{"compound": "Sn4SeS3Te4", "space_group": "Cm", "method": "vdW-DF3-opt2", "remark": "doubtful: it includes the strain energy of another functional's geometry", "energy of mixing from SnSTe and SnSeTe in the P21/m structure [meV/atom]": 0.468}